Relaxed structures from a DFT study of interstitial O at the Sb core of the 90° Shockley partial in GaSb (F-43m)

They can include metastable forms and reference structures, such as a clean host or a free molecule. Learned potentials proposed many of the starting structures, and made any amorphous part.

The defect in the dipole's cell (Ga288OSb288, charge -3, net moment 1 μB), relaxed in r2SCAN:
577
Lattice="21.2393 -21.3152 0.0118 23.7565 21.3152 -0.032 0 0 17.3492" pbc="T T T"
Sb 22.123 -18.212 0.033
Ga 24.595 -17.311 0.024
Sb 16.963 -14.659 0.021
Sb 24.491 -14.654 0.014
Ga 19.469 -13.768 0.022
Ga 26.956 -13.716 0.003
Sb 11.898 -11.068 0.029
Sb 19.434 -11.102 0.014
Ga 21.941 -10.22 0.008
Sb 21.968 -7.563 0.006
Ga 24.472 -6.673 -0.003
Ga 31.921 -6.67 -0.002
Ga 9.3 -6.619 0.023
Ga 16.982 -6.64 0.002
Sb 9.208 -3.955 0.026
Sb 24.576 -4.026 -0.006
Sb 31.993 -4.02 -0.005
Ga 4.146 -3.107 0.033
Ga 19.647 -3.109 -0.004
Sb 19.999 -0.462 -0.007
Sb 38.321 3.019 0.025
Sb 22.873 3.09 -0.012
Sb 15.521 3.234 -0.004
Ga 25.413 3.986 -0.016
Ga 33.144 4.026 0.04
Ga 40.809 3.986 0.012
Ga 18.001 4.055 -0.006
Sb 25.512 6.648 -0.01
Sb 18.07 6.688 -0.003
Sb 33.141 6.689 0.026
Ga 28.037 7.528 -0.01
Ga 20.556 7.565 -0.009
Ga 35.667 7.561 0.008
Sb 20.574 10.212 -0.002
Sb 28.068 10.197 -0.005
Ga 15.609 11.063 0.014
Ga 23.064 11.102 -0.006
Ga 30.581 11.099 0.009
Sb 23.022 13.757 0.001
Sb 30.552 13.769 -0.001
Ga 18.045 14.6 -0.013
Ga 25.514 14.649 -0.003
Sb 25.41 17.305 0
Ga 20.389 18.189 -0.002
Sb 3.798 -0.45 0.128
Ga 1.266 0.447 0.078
Ga 8.601 0.428 0.085
Sb 15.576 13.695 0.052
Ga 34.475 -3.114 0.196
Ga 14.942 0.677 0.34
Sb 35.019 -0.541 0.764
Ga 12.656 0.667 1.34
Sb 13.221 -3.858 2.006
Sb 31.081 -0.48 2.012
Ga 26.279 0.368 1.974
Sb 11.88 3.158 2.023
Sb 30.629 -11.094 2.136
Ga 33.128 -10.271 2.148
Sb 33.117 -7.648 2.146
Ga 28.203 -6.664 2.15
Ga 13.169 -6.546 2.1
Sb 28.275 -4.018 2.116
Ga 30.77 -3.133 2.139
Ga 15.85 -3.045 2.142
Sb 37.651 -0.665 2.117
Sb 23.707 -0.46 2.143
Sb 26.668 3.037 2.118
Ga 29.26 3.893 2.099
Ga 7.032 4.055 2.127
Ga 14.291 4.15 2.129
Sb 29.317 6.594 2.131
Ga 9.419 7.595 2.093
Sb 18.377 -18.211 2.196
Ga 20.863 -17.308 2.198
Sb 20.747 -14.653 2.186
Sb 28.192 -14.622 2.154
Ga 15.653 -13.808 2.192
Ga 23.238 -13.764 2.178
Sb 15.648 -11.114 2.179
Sb 23.197 -11.109 2.171
Ga 10.623 -10.157 2.201
Ga 18.169 -10.215 2.186
Ga 25.686 -10.206 2.168
Sb 25.71 -7.558 2.162
Sb 10.631 -7.46 2.188
Sb 18.202 -7.541 2.189
Ga 20.728 -6.665 2.176
Sb 5.455 -3.97 2.209
Sb 20.845 -4.004 2.181
Ga 38.051 -3.255 2.212
Ga 23.369 -3.104 2.154
Ga 7.961 -3.022 2.241
Sb 16.405 -0.431 2.24
Ga 18.897 0.444 2.195
Ga 42.483 0.443 2.158
Sb 4.598 3.098 2.182
Sb 19.155 3.099 2.165
Ga 36.916 3.825 2.185
Ga 21.657 3.992 2.155
Sb 36.889 6.552 2.169
Sb 21.769 6.651 2.159
Sb 14.355 6.76 2.161
Ga 24.272 7.549 2.156
Ga 31.844 7.523 2.199
Ga 16.851 7.567 2.166
Sb 16.854 10.197 2.178
Sb 24.307 10.21 2.165
Sb 31.864 10.215 2.181
Ga 19.331 11.096 2.168
Ga 26.813 11.106 2.162
Sb 19.282 13.74 2.172
Sb 26.786 13.77 2.168
Ga 21.757 14.639 2.169
Ga 29.292 14.681 2.174
Sb 21.641 17.29 2.168
Ga 24.111 18.191 2.163
Sb 23.765 20.849 2.173
Ga 35.591 -6.782 2.261
Sb 35.585 -4.16 2.337
Ga 5.1 0.456 2.274
Sb 34.279 2.984 2.256
Sb 7.687 -0.358 2.428
Ga 33.527 0.386 2.675
Sb 12.663 -0.377 3.871
Ga 29.855 0.449 4.149
Ga 12.074 -2.972 4.23
Ga 10.675 4.109 4.223
Sb 10.659 6.736 4.245
Sb 24.478 -14.663 4.348
Ga 26.956 -13.771 4.337
Sb 19.444 -11.107 4.347
Sb 26.905 -11.126 4.332
Ga 29.387 -10.25 4.312
Ga 14.391 -10.163 4.335
Ga 21.951 -10.22 4.34
Sb 21.983 -7.562 4.335
Sb 29.377 -7.622 4.315
Sb 14.405 -7.467 4.307
Ga 31.876 -6.835 4.311
Ga 24.485 -6.658 4.325
Sb 31.868 -4.222 4.284
Sb 24.601 -4.004 4.314
Ga 19.606 -3.09 4.345
Ga 27.113 -3.11 4.294
Sb 27.357 -0.454 4.25
Sb 41.291 -0.467 4.329
Ga 22.522 0.442 4.338
Ga 38.739 0.417 4.292
Sb 15.44 3.1 4.272
Sb 22.884 3.092 4.316
Sb 30.459 3.056 4.331
Sb 38.329 3.067 4.337
Sb 8.209 3.226 4.329
Ga 17.928 3.984 4.326
Ga 25.428 3.976 4.28
Ga 40.836 3.988 4.329
Sb 18.039 6.638 4.333
Sb 25.528 6.647 4.311
Ga 20.53 7.534 4.326
Ga 28.056 7.532 4.295
Ga 35.634 7.503 4.338
Ga 13.131 7.605 4.328
Sb 13.12 10.225 4.328
Sb 20.558 10.187 4.333
Sb 28.094 10.214 4.318
Ga 23.047 11.089 4.332
Ga 30.608 11.15 4.338
Sb 23.005 13.746 4.337
Sb 30.616 13.837 4.336
Ga 25.495 14.639 4.332
Sb 25.381 17.295 4.333
Ga 20.409 18.19 4.35
Sb 22.121 -18.213 4.366
Ga 24.596 -17.313 4.361
Sb 16.972 -14.662 4.355
Ga 19.478 -13.769 4.354
Sb 11.881 -11.109 4.36
Ga 16.949 -6.611 4.355
Ga 9.384 -6.498 4.366
Sb 39.221 -4.092 4.406
Sb 17.034 -3.938 4.364
Sb 9.41 -3.788 4.368
Ga 4.107 -3.117 4.362
Sb 3.75 -0.458 4.364
Sb 19.971 -0.443 4.419
Ga 1.231 0.445 4.352
Ga 15.148 0.429 4.388
Ga 33.085 3.904 4.423
Sb 33.093 6.602 4.393
Ga 15.622 11.039 4.358
Sb 15.6 13.66 4.391
Ga 18.058 14.588 4.367
Ga 34.294 -3.3 4.499
Ga 8.796 0.661 4.701
Sb 33.782 -0.717 5.061
Ga 11.076 0.655 5.7
Sb 31.109 -0.687 6.192
Ga 30.721 -3.287 6.441
Sb 11.825 3.143 6.372
Ga 9.428 7.573 6.435
Sb 18.359 -18.215 6.541
Ga 20.851 -17.319 6.536
Sb 20.738 -14.66 6.528
Sb 28.188 -14.618 6.521
Ga 15.701 -13.754 6.521
Ga 23.231 -13.775 6.52
Sb 15.671 -11.08 6.5
Sb 23.185 -11.118 6.513
Sb 30.63 -11.108 6.477
Ga 10.622 -10.173 6.529
Ga 18.191 -10.203 6.512
Ga 25.674 -10.225 6.498
Ga 33.116 -10.247 6.507
Sb 25.688 -7.577 6.497
Sb 33.103 -7.625 6.508
Sb 10.63 -7.475 6.529
Sb 18.224 -7.54 6.504
Ga 20.747 -6.662 6.503
Ga 28.181 -6.716 6.487
Ga 13.163 -6.555 6.497
Sb 28.231 -4.076 6.478
Sb 5.423 -4.001 6.519
Sb 20.87 -4.005 6.495
Sb 13.209 -3.863 6.485
Ga 37.944 -3.151 6.534
Ga 23.399 -3.108 6.486
Ga 7.917 -3.049 6.514
Sb 23.735 -0.459 6.493
Sb 37.666 -0.486 6.507
Ga 42.514 0.443 6.501
Ga 26.248 0.459 6.454
Sb 4.594 3.108 6.52
Sb 19.131 3.089 6.499
Sb 26.621 3.106 6.481
Ga 14.311 4.007 6.459
Ga 21.648 3.98 6.481
Ga 29.176 3.992 6.464
Ga 37.053 3.97 6.536
Ga 7.04 4.063 6.524
Sb 21.762 6.643 6.493
Sb 36.951 6.644 6.509
Sb 14.335 6.655 6.476
Sb 29.285 6.659 6.487
Ga 16.823 7.527 6.504
Ga 24.271 7.532 6.481
Ga 31.822 7.542 6.53
Sb 16.845 10.167 6.525
Sb 24.302 10.195 6.494
Sb 31.857 10.226 6.513
Ga 19.329 11.061 6.511
Ga 26.809 11.084 6.487
Sb 19.295 13.704 6.526
Sb 26.773 13.748 6.495
Ga 21.761 14.638 6.512
Ga 29.272 14.657 6.495
Sb 21.659 17.294 6.519
Ga 24.128 18.198 6.513
Sb 23.82 20.863 6.514
Ga 35.595 -6.801 6.565
Sb 35.551 -4.181 6.623
Ga 15.801 -3.006 6.556
Sb 7.335 -0.434 6.618
Ga 4.852 0.446 6.57
Ga 18.662 0.449 6.574
Sb 34.523 3.065 6.597
Sb 16.059 -0.346 6.737
Ga 35.195 0.482 6.9
Sb 11.072 -0.411 8.206
Ga 30.089 0.427 8.449
Ga 29.401 -10.223 8.646
Sb 14.439 -7.521 8.643
Ga 11.705 -3.004 8.555
Sb 27.506 -0.46 8.573
Ga 22.512 0.448 8.64
Sb 30.472 3.072 8.6
Ga 10.687 4.089 8.558
Sb 10.65 6.714 8.604
Ga 13.135 7.559 8.64
Sb 13.127 10.184 8.644
Sb 22.121 -18.216 8.706
Ga 24.592 -17.317 8.697
Sb 16.969 -14.652 8.699
Sb 24.486 -14.661 8.688
Ga 19.476 -13.761 8.698
Ga 26.95 -13.728 8.677
Sb 11.88 -11.107 8.701
Sb 19.439 -11.096 8.689
Sb 26.911 -11.09 8.671
Ga 14.402 -10.201 8.674
Ga 21.948 -10.212 8.682
Sb 21.977 -7.552 8.679
Sb 29.405 -7.586 8.657
Ga 24.485 -6.66 8.67
Ga 31.893 -6.73 8.671
Ga 9.299 -6.619 8.696
Ga 16.977 -6.649 8.676
Sb 31.916 -4.095 8.654
Sb 39.18 -4.065 8.695
Sb 9.207 -3.955 8.699
Sb 17.097 -3.988 8.668
Sb 24.598 -4 8.666
Ga 4.146 -3.106 8.708
Ga 19.649 -3.112 8.669
Ga 27.111 -3.105 8.651
Sb 19.997 -0.463 8.665
Sb 41.348 -0.469 8.684
Ga 1.25 0.442 8.747
Ga 38.824 0.374 8.716
Sb 38.344 3.035 8.7
Sb 8.27 3.106 8.662
Sb 22.857 3.096 8.66
Sb 15.523 3.235 8.671
Ga 33.083 3.897 8.711
Ga 25.387 3.997 8.653
Ga 40.833 3.997 8.689
Ga 18.005 4.054 8.671
Sb 33.096 6.597 8.684
Sb 18.071 6.688 8.676
Sb 25.504 6.656 8.662
Ga 28.026 7.54 8.66
Ga 35.632 7.505 8.679
Ga 20.56 7.559 8.669
Sb 20.577 10.205 8.681
Sb 28.062 10.206 8.667
Ga 15.612 11.053 8.692
Ga 23.067 11.097 8.669
Ga 30.576 11.104 8.68
Sb 15.579 13.685 8.733
Sb 23.023 13.753 8.677
Sb 30.549 13.772 8.672
Ga 18.041 14.608 8.677
Ga 25.515 14.645 8.671
Sb 25.412 17.303 8.676
Ga 20.387 18.185 8.682
Ga 34.398 -3.277 8.81
Sb 3.788 -0.45 8.797
Ga 8.6 0.428 8.757
Ga 14.943 0.678 9.015
Sb 34.907 -0.729 9.218
Ga 12.657 0.667 10.015
Sb 13.221 -3.86 10.678
Sb 31.043 -0.501 10.694
Sb 11.881 3.159 10.698
Sb 28.191 -14.625 10.828
Sb 23.197 -11.108 10.847
Sb 30.627 -11.099 10.812
Ga 33.129 -10.284 10.822
Ga 25.685 -10.208 10.843
Sb 33.116 -7.664 10.818
Sb 25.706 -7.557 10.839
Ga 28.201 -6.678 10.826
Ga 13.169 -6.549 10.771
Sb 28.287 -4.024 10.824
Ga 30.782 -3.163 10.83
Ga 23.385 -3.102 10.837
Ga 15.85 -3.046 10.815
Sb 23.698 -0.451 10.813
Sb 37.516 -0.544 10.814
Ga 26.247 0.446 10.757
Sb 19.156 3.098 10.843
Sb 26.637 3.093 10.812
Ga 21.659 3.99 10.842
Ga 29.212 3.956 10.798
Ga 7.03 4.052 10.801
Ga 14.293 4.152 10.804
Sb 36.886 6.544 10.845
Sb 21.771 6.647 10.839
Sb 29.298 6.636 10.818
Sb 14.356 6.761 10.837
Ga 24.275 7.544 10.841
Ga 9.418 7.591 10.768
Ga 16.851 7.569 10.845
Sb 24.309 10.207 10.843
Sb 31.863 10.212 10.843
Ga 19.329 11.098 10.846
Ga 26.813 11.105 10.841
Sb 26.787 13.769 10.844
Ga 21.759 14.636 10.844
Ga 29.292 14.682 10.848
Sb 21.645 17.285 10.847
Ga 24.113 18.187 10.839
Sb 18.386 -18.21 10.877
Ga 20.869 -17.307 10.873
Sb 20.75 -14.651 10.862
Ga 15.653 -13.809 10.869
Ga 23.24 -13.764 10.853
Sb 15.647 -11.116 10.853
Ga 10.622 -10.164 10.869
Ga 18.17 -10.214 10.86
Sb 10.631 -7.465 10.858
Sb 18.205 -7.54 10.862
Ga 35.586 -6.782 10.933
Ga 20.733 -6.662 10.851
Sb 5.455 -3.969 10.883
Sb 20.855 -3.999 10.854
Ga 37.989 -3.145 10.872
Ga 7.961 -3.021 10.914
Sb 16.408 -0.432 10.914
Ga 18.902 0.442 10.873
Ga 42.502 0.445 10.867
Ga 5.096 0.455 10.944
Sb 34.287 2.98 10.922
Sb 4.596 3.096 10.856
Ga 36.947 3.821 10.868
Ga 31.838 7.52 10.855
Sb 16.853 10.201 10.861
Sb 19.28 13.744 10.855
Sb 23.776 20.846 10.857
Sb 35.562 -4.159 10.997
Sb 7.685 -0.357 11.1
Ga 33.51 0.399 11.116
Sb 12.664 -0.378 12.545
Ga 29.794 0.458 12.791
Ga 12.074 -2.973 12.902
Sb 15.44 3.101 12.947
Ga 10.675 4.111 12.898
Sb 10.66 6.739 12.922
Sb 22.122 -18.213 13.044
Ga 24.596 -17.313 13.037
Sb 16.977 -14.659 13.03
Sb 24.479 -14.663 13.023
Ga 19.481 -13.766 13.027
Ga 26.956 -13.771 13.011
Sb 11.881 -11.106 13.032
Sb 19.447 -11.104 13.021
Sb 26.904 -11.127 13.007
Ga 29.385 -10.25 12.986
Ga 14.392 -10.16 13.009
Ga 21.953 -10.218 13.015
Sb 21.984 -7.56 13.012
Sb 29.373 -7.622 12.996
Sb 14.405 -7.465 12.98
Ga 31.877 -6.853 12.981
Ga 24.485 -6.657 13.007
Ga 16.951 -6.609 13.029
Ga 9.385 -6.499 13.037
Sb 31.885 -4.245 12.972
Sb 24.602 -4.003 13.002
Sb 39.193 -4.037 13.049
Sb 17.035 -3.937 13.035
Sb 9.41 -3.789 13.041
Ga 4.11 -3.118 13.037
Ga 19.609 -3.089 13.019
Ga 27.114 -3.109 12.996
Sb 3.76 -0.459 13.04
Sb 41.314 -0.47 13.031
Sb 27.322 -0.449 12.982
Ga 1.246 0.447 13.03
Ga 22.535 0.44 13.037
Ga 38.744 0.39 13.025
Sb 22.884 3.091 13.006
Sb 30.441 3.056 12.987
Sb 38.348 3.056 13.022
Sb 8.209 3.228 13.004
Ga 17.929 3.983 13.004
Ga 25.425 3.974 13.011
Ga 40.841 3.992 13.004
Sb 18.04 6.638 13.01
Sb 25.529 6.646 13.002
Sb 33.087 6.62 13.047
Ga 20.531 7.531 13.005
Ga 28.054 7.542 12.998
Ga 35.637 7.506 13.014
Ga 13.132 7.608 13.005
Sb 13.121 10.229 13.007
Sb 20.56 10.184 13.007
Sb 28.093 10.221 13.002
Ga 15.618 11.061 13.036
Ga 23.049 11.087 13.01
Ga 30.611 11.146 13.009
Sb 23.008 13.743 13.013
Sb 30.617 13.834 13.007
Ga 18.043 14.634 13.029
Ga 25.498 14.636 13.009
Sb 25.384 17.292 13.009
Ga 20.407 18.195 13.021
Sb 19.98 -0.444 13.095
Ga 15.15 0.429 13.062
Ga 33.061 3.93 13.073
Sb 15.591 13.688 13.076
Ga 34.307 -3.297 13.174
Ga 8.795 0.662 13.374
Sb 33.763 -0.703 13.541
Ga 11.076 0.654 14.373
Sb 31.114 -0.753 14.701
Sb 11.824 3.143 15.046
Ga 30.721 -3.326 15.131
Ga 14.309 4.008 15.133
Ga 9.429 7.58 15.111
Sb 18.359 -18.216 15.219
Ga 20.848 -17.318 15.214
Sb 20.739 -14.659 15.203
Sb 28.189 -14.614 15.196
Ga 23.232 -13.774 15.195
Ga 15.714 -13.734 15.193
Sb 15.679 -11.064 15.175
Sb 23.186 -11.118 15.189
Sb 30.632 -11.1 15.153
Ga 10.625 -10.167 15.201
Ga 18.197 -10.195 15.186
Ga 25.675 -10.224 15.174
Ga 33.117 -10.237 15.186
Sb 25.689 -7.579 15.176
Sb 33.106 -7.614 15.188
Sb 10.631 -7.47 15.202
Sb 18.225 -7.534 15.179
Ga 35.584 -6.751 15.25
Ga 20.747 -6.661 15.179
Ga 28.179 -6.702 15.166
Ga 13.165 -6.552 15.171
Sb 28.213 -4.067 15.193
Sb 5.425 -4.004 15.195
Sb 20.864 -4.006 15.169
Sb 13.21 -3.86 15.158
Ga 7.919 -3.05 15.189
Ga 23.388 -3.107 15.173
Ga 37.944 -3.085 15.195
Ga 15.803 -3.005 15.229
Sb 23.752 -0.466 15.184
Sb 37.465 -0.457 15.162
Ga 4.857 0.447 15.248
Ga 42.554 0.447 15.175
Sb 4.595 3.11 15.196
Sb 19.131 3.087 15.176
Sb 26.647 3.059 15.181
Sb 34.542 3.235 15.233
Ga 21.649 3.978 15.169
Ga 29.203 3.959 15.156
Ga 37.097 4.011 15.192
Ga 7.04 4.066 15.2
Sb 21.764 6.641 15.171
Sb 29.298 6.638 15.172
Sb 14.334 6.657 15.152
Sb 36.968 6.679 15.187
Ga 16.82 7.533 15.177
Ga 24.272 7.534 15.167
Ga 31.829 7.546 15.207
Sb 16.842 10.174 15.197
Sb 24.304 10.196 15.173
Sb 31.859 10.229 15.184
Ga 19.325 11.071 15.175
Ga 26.81 11.086 15.171
Sb 19.29 13.715 15.177
Sb 26.774 13.749 15.173
Ga 21.76 14.639 15.183
Ga 29.276 14.653 15.171
Sb 21.658 17.292 15.187
Ga 24.128 18.198 15.184
Sb 23.849 20.863 15.196
Sb 35.554 -4.124 15.331
Sb 7.338 -0.434 15.293
Ga 18.665 0.448 15.251
Ga 26.293 0.39 15.281
Sb 16.061 -0.345 15.41
Ga 34.774 0.633 15.605
Sb 11.071 -0.411 16.88
O 33.327 0.476 16.857
Ga 31.481 0.579 16.955
Ga 11.706 -3.004 17.23
Sb 30.625 3.102 17.249
Ga 10.687 4.09 17.232
Sb 26.923 -11.075 17.346
Ga 29.414 -10.195 17.321
Sb 29.429 -7.553 17.333
Sb 14.446 -7.504 17.319
Sb 39.19 -4.081 17.333
Sb 17.097 -3.982 17.343
Ga 27.039 -3.029 17.335
Sb 27.727 -0.497 17.29
Sb 41.331 -0.467 17.319
Ga 38.787 0.347 17.298
Ga 22.517 0.44 17.322
Sb 8.27 3.107 17.337
Sb 10.65 6.716 17.278
Ga 13.134 7.564 17.316
Sb 13.125 10.189 17.321
Ga 14.417 -10.178 17.35
